{"formula": "SrAg2SeTe", "sg": "P3m1, trigonal", "xc": "DFT-r2SCAN", "hole mass (harmonic mean over directions) [m_e]": 0.293}
{"formula": "In4GaP5", "sg": "I-4", "xc": "optPBE-vdW", "hole mass (harmonic mean over directions) [m_e]": 0.136}
{"formula": "La3ScN2O3", "sg": "Cm", "xc": "DFT-r2SCAN", "remark": "doubtful", "hole mass (harmonic mean over directions) [m_e]": 2.084}
{"formula": "HgTeCl", "sg": "P-1, triclinic", "case": "2D sheet, layer count 4", "xc": "r²SCAN+D3(BJ)+SOC", "hole mass (harmonic mean over directions) [m_e]": 0.266}
{"formula": "ordered W0.6Mo0.4S1.2Se0.8", "sg": "Cm, monoclinic", "case": "2D sheet, layer count 2", "xc": "rVV10", "hole mass (harmonic mean over directions) [m_e]": 1.077}
{"formula": "ordered ReS0.5Se0.5Te", "sg": "P-1, triclinic", "case": "2D sheet, layer count 2", "xc": "DFT-r2SCAN", "hole mass (harmonic mean over directions) [m_e]": 1.973}
{"formula": "CaIn2TeS3", "sg": "C2, monoclinic", "xc": "GAM", "hole mass (harmonic mean over directions) [m_e]": 1.181}
{"formula": "ordered Zn0.75Cd0.25S", "sg": "Pm, monoclinic", "xc": "DFT-PBEsol", "hole mass (harmonic mean over directions) [m_e]": 0.411, "energy of mixing from CdS and ZnS in the R3m structure [meV/atom]": 16.76}